Computed values

Si-C cleavage by F⁻(aq) in Si(OH)3-CH2Si(OH)3 (cluster model for SiC or SiCO), with 3 extra explicit water molecules and 1 M etchant, via an associative route by PBE0-D3(BJ)/SMD//B3LYP-D4 (remark: this method missed its lab check) => Gibbs energy of the reactant complex relative to the separated reactants (25 °C) 2.6 kJ/mol, Gibbs energy of the first transition state relative to the separated reactants (Si-F forms, 25 °C) 40.0 kJ/mol, Gibbs energy of the intermediate relative to the separated reactants (adduct, 25 °C) 38.3 kJ/mol, Gibbs energy of the second transition state relative to the separated reactants (Si-C breaks and H transfer, 25 °C) 123.7 kJ/mol, Gibbs energy of the product complex relative to the separated reactants (25 °C) -65.9 kJ/mol
aqueous-phase oxidation of the silicon–germanium bond in Si(OH)3-GeH3 (a model cluster for SiGe) using H2O2 as the oxidant along with NH3, 3 more explicit waters, c(etchant) = 1 mol/L, etchant preassembled, oxidation in multiple steps by r²SCAN-D4/SMD//B3LYP-D4 (remark: this method missed its lab check) => Gibbs energy of the reactant complex relative to the separated reactants (25 °C) 10.9 kJ/mol, Gibbs energy of the first transition state relative to the separated reactants (Si-O forms, 25 °C) 42.8 kJ/mol, Gibbs energy of the intermediate relative to the separated reactants (adduct, 25 °C) 27.2 kJ/mol, Gibbs energy of the second transition state relative to the separated reactants (Ge-O forms, Si-Ge breaks, O-O breaks and H transfer, 25 °C) 15.6 kJ/mol, Gibbs energy of the product complex relative to the separated reactants (25 °C) -445.9 kJ/mol
the aqueous cleavage of the Si-N bond of SiF2-NH in the ring SiF2NH(SiH2NH) (a cluster model of silicon nitride) by HF, 3 further explicit waters, etchant at 1 mol/L, associative path by r²SCAN-D4/SMD//B3LYP-D4 (remark: this method missed its lab check) => Gibbs energy of the reactant complex relative to the separated reactants (25 °C) 27.8 kJ/mol, Gibbs energy of the first transition state relative to the separated reactants (Si-F forms and H transfer, 25 °C) 25.8 kJ/mol, Gibbs energy of the first intermediate relative to the separated reactants (adduct, 25 °C) 7.1 kJ/mol, Gibbs energy of the second intermediate relative to the separated reactants (adduct, 25 °C) -76.6 kJ/mol, Gibbs energy of the product complex relative to the separated reactants (25 °C) -141.1 kJ/mol
the aqueous cleavage of the Si-Ge bond of SiH2(GeH3)-GeH3 (a cluster model of SiGe) by HF2⁻, no further explicit waters, etchant at 1 mol/L, associative path by r²SCAN-D4/SMD//B3LYP-D4 (remark: this method missed its lab check; with so few waters the separated reactants lie too high, so the etchant seems too reactive) => Gibbs energy of the reactant complex relative to the separated reactants (25 °C) 24.0 kJ/mol, Gibbs energy of the first transition state relative to the separated reactants (Si-F forms, 25 °C) 64.6 kJ/mol, Gibbs energy of the first intermediate relative to the separated reactants (adduct, 25 °C) 49.3 kJ/mol, Gibbs energy of the second transition state relative to the separated reactants (Si-Ge breaks, 25 °C) 65.0 kJ/mol, Gibbs energy of the second intermediate relative to the separated reactants (with the bond broken and a new group on the center, 25 °C) 54.1 kJ/mol, Gibbs energy of the third transition state relative to the separated reactants (H transfer, 25 °C) 54.3 kJ/mol
the aqueous cleavage of the Zn-S bond of Zn(OH)(H2O)2-SH (a cluster model of ZnS) by water, 3 further explicit waters, in pure water, hydrolysis by LC-ωPBE-D3(BJ)/SMD//B3LYP-D4 (remark: this method missed its lab check; includes the metal's uptake of water; the metal may hold too few waters) => Gibbs energy of the reactant complex relative to the separated reactants (25 °C) -8.2 kJ/mol, Gibbs energy of the transition state relative to the separated reactants (Zn-O forms and Zn-S breaks, 25 °C) 59.4 kJ/mol, Gibbs energy of the product complex relative to the separated reactants (25 °C) 58.1 kJ/mol
the aqueous cleavage of the Si-N bond of Si(OSiH3)2(NH2)-NHSiH3 (a cluster model of silicon oxynitride) by H2PO4⁻, 3 further explicit waters, etchant at 1 mol/L, associative path by ωB97M-V/SMD//B3LYP-D4 (remark: this method missed its lab check) => Gibbs energy of the reactant complex relative to the separated reactants (25 °C) 16.9 kJ/mol, Gibbs energy of the first intermediate relative to the separated reactants (adduct, 25 °C) -17.1 kJ/mol, Gibbs energy of the second transition state relative to the separated reactants (H transfer, 25 °C) 21.8 kJ/mol, Gibbs energy of the second intermediate relative to the separated reactants (adduct, 25 °C) 7.7 kJ/mol, Gibbs energy of the third transition state relative to the separated reactants (Si-N breaks, 25 °C) 27.0 kJ/mol, Gibbs energy of the product complex relative to the separated reactants (25 °C) -52.9 kJ/mol
aqueous oxidation of the Si-Ge bond of SiH-Ge at a corner of a ten-atom cage cut from silicon and capped with H, as on a (111) face, with Si elsewhere (a cluster model of SiGe) by peracetic acid, concerted oxidation with 3 additional explicit waters, etchant concentration 1 mol L⁻¹ by PBE0-D3(BJ)/SMD//B3LYP-D4 (remark: this method missed its lab check) => Gibbs energy of the reactant complex relative to the separated reactants (25 °C) 22.1 kJ/mol, Gibbs energy of the transition state relative to the separated reactants (Si-O forms, Ge-O forms, Si-Ge breaks, O-O breaks and H transfer, 25 °C) 106.5 kJ/mol, Gibbs energy of the product complex relative to the separated reactants (25 °C) -357.3 kJ/mol
the aqueous cleavage of the W-O bond of WO2(OH)-OWO2OH (a cluster model of WO3) by acid hydrolysis with H3O⁺, no further explicit waters, etchant at 1 mol/L, hydrolysis by ωB97M-V/SMD//B3LYP-D4 (remark: this method missed its lab check; includes the metal's uptake of water; the metal may hold too few waters; with so few waters the separated reactants lie too high, so the etchant seems too reactive; forms with a further bridge, which can be much lower, were left out) => Gibbs energy of the reactant complex relative to the separated reactants (25 °C) -9.1 kJ/mol, Gibbs energy of the product complex relative to the separated reactants (25 °C) 23.7 kJ/mol
attack of H3PO4(aq) that breaks the Si–N bond of Si(OH)3-NHSiH3 (a cluster representing silicon nitride), with 4 extra explicit water molecules and 1 M etchant, via an associative route by LC-ωPBE-D3(BJ)/SMD//B3LYP-D4 (remark: this method missed its lab check) => Gibbs energy of the reactant complex relative to the separated reactants (25 °C) 23.8 kJ/mol, Gibbs energy of the first transition state relative to the separated reactants (Si-O forms, 25 °C) 40.2 kJ/mol, Gibbs energy of the intermediate relative to the separated reactants (adduct, 25 °C) 7.0 kJ/mol, Gibbs energy of the second transition state relative to the separated reactants (Si-N breaks, 25 °C) 24.5 kJ/mol, Gibbs energy of the product complex relative to the separated reactants (25 °C) -35.1 kJ/mol
SiH-Si bond at a vertex of a ten-atom silicon cage with H caps, as on Si(111), under aqueous H2O2/HF oxidation, 3 extra explicit H2O, preassociated etchant at 1 mol/L, concerted oxidation by r²SCAN-D4/SMD//B3LYP-D4 (remark: this method missed its lab check) => Gibbs energy of the reactant complex relative to the separated reactants (25 °C) 28.1 kJ/mol, Gibbs energy of the transition state relative to the separated reactants (2 Si-O bonds form, Si-Si breaks, O-O breaks and 4 H transfers, 25 °C) 84.3 kJ/mol, Gibbs energy of the product complex relative to the separated reactants (25 °C) -434.1 kJ/mol
aqueous oxidation of the Ge-Ge bond of Ge(OGeH3)3-GeH3 (a cluster model of germanium under its native oxide) by HO2⁻, extra explicit H2O: 3, etchant: 1 mol/L, reaction type: multistep oxidation by r²SCAN-D4/SMD//B3LYP-D4 (remark: this method missed its lab check) => Gibbs energy of the reactant complex relative to the separated reactants (25 °C) 11.1 kJ/mol, Gibbs energy of the first transition state relative to the separated reactants (Ge-O forms, 25 °C) 20.4 kJ/mol, Gibbs energy of the intermediate relative to the separated reactants (adduct, 25 °C) -0.1 kJ/mol, Gibbs energy of the second transition state relative to the separated reactants (Ge-O forms, Ge-Ge breaks and O-O breaks, 25 °C) 23.0 kJ/mol, Gibbs energy of the product complex relative to the separated reactants (25 °C) -358.1 kJ/mol
hydrolysis of the Si–F bond of Si(OH)3-F in water, microsolvated by 2 additional waters, in pure water, associative channel by ωB97M-V/SMD//B3LYP-D4 (remark: this method missed its lab check) => Gibbs energy of the reactant complex relative to the separated reactants (25 °C) 9.1 kJ/mol, Gibbs energy of the first transition state relative to the separated reactants (Si-O forms, 25 °C) 37.6 kJ/mol, Gibbs energy of the first intermediate relative to the separated reactants (adduct, 25 °C) 36.8 kJ/mol, Gibbs energy of the second intermediate relative to the separated reactants (adduct, 25 °C) 65.8 kJ/mol, Gibbs energy of the third transition state relative to the separated reactants (Si-F breaks and 2 H transfers, 25 °C) 78.1 kJ/mol, Gibbs energy of the product complex relative to the separated reactants (25 °C) 36.8 kJ/mol
aqueous Ta-O scission with HF2⁻ as the etching species (TaO(OH)2-OTaO(OH)2 cluster for Ta2O5), 1 further explicit water, etchant at 1 M, pathway in which the metal is attacked first by the new group by ωB97M-V/C-PCM//B3LYP-D4 (remark: this method missed its lab check; includes the metal's uptake of water; the metal may hold too few waters; with so few waters the separated reactants lie too high, so the etchant seems too reactive; forms with a further bridge, which can be much lower, were left out) => Gibbs energy of the reactant complex relative to the separated reactants (25 °C) -30.1 kJ/mol, Gibbs energy of the first transition state relative to the separated reactants (Ta-F forms, 25 °C) -32.7 kJ/mol, Gibbs energy of the first intermediate relative to the separated reactants (with the bond whole and a new group other than water on the metal, 25 °C) -111.9 kJ/mol, Gibbs energy of the second transition state relative to the separated reactants (Ta-F forms and H transfer, 25 °C) -95.7 kJ/mol, Gibbs energy of the second intermediate relative to the separated reactants (with the bond whole and a new group other than water on the metal, 25 °C) -174.8 kJ/mol, Gibbs energy of the third transition state relative to the separated reactants (Ta-O breaks, 25 °C) -97.0 kJ/mol
aqueous Ge-Si scission with HF2⁻ as the etching species (Ge(SiH3)(OH)F-SiH3 cluster for SiGe), with 3 extra explicit water molecules and 1 M etchant, via an associative route by ωB97M-V/SMD//B3LYP-D4 (remark: this method missed its lab check) => Gibbs energy of the reactant complex relative to the separated reactants (25 °C) 17.9 kJ/mol, Gibbs energy of the first intermediate relative to the separated reactants (adduct, 25 °C) 12.6 kJ/mol, Gibbs energy of the second transition state relative to the separated reactants (Ge-Si breaks, 25 °C) 134.1 kJ/mol, Gibbs energy of the second intermediate relative to the separated reactants (with the bond broken and a new group on the center, 25 °C) 127.1 kJ/mol, Gibbs energy of the third transition state relative to the separated reactants (2 H transfers, 25 °C) 143.4 kJ/mol, Gibbs energy of the product complex relative to the separated reactants (25 °C) -35.7 kJ/mol
aqueous reaction Si(OH)3-NHSiH3 + HF2⁻ (Si–N scission, SiN_x cluster model), no further explicit waters, etchant at 1 mol/L, associative path by PBE0-D3(BJ)/SMD//B3LYP-D4 (remark: this method missed its lab check; with so few waters the separated reactants lie too high, so the etchant seems too reactive) => Gibbs energy of the reactant complex relative to the separated reactants (25 °C) -6.2 kJ/mol, Gibbs energy of the first transition state relative to the separated reactants (Si-F forms, 25 °C) 31.9 kJ/mol, Gibbs energy of the first intermediate relative to the separated reactants (adduct, 25 °C) 15.1 kJ/mol, Gibbs energy of the second transition state relative to the separated reactants (H transfer, 25 °C) 41.0 kJ/mol, Gibbs energy of the second intermediate relative to the separated reactants (adduct, 25 °C) 10.1 kJ/mol, Gibbs energy of the third transition state relative to the separated reactants (Si-N breaks, 25 °C) 13.9 kJ/mol
cleavage of the Sn–O bond in the tin-oxo resist model cluster Sn(CH3)2(OH)-OSn(OH)2CH3 by aqueous HCl, 3 additional explicit water molecules, 1 M preassociated etchant, incoming ligand binds to the metal first by LC-ωPBE-D3(BJ)/SMD//B3LYP-D4 (remark: this method missed its lab check; includes the metal's uptake of water; the metal may hold too few waters; forms with a further bridge, which can be much lower, were left out) => Gibbs energy of the reactant complex relative to the separated reactants (25 °C) -47.8 kJ/mol, Gibbs energy of the intermediate relative to the separated reactants (with the bond whole and a new group other than water on the metal, 25 °C) -49.5 kJ/mol, Gibbs energy of the product complex relative to the separated reactants (25 °C) -42.0 kJ/mol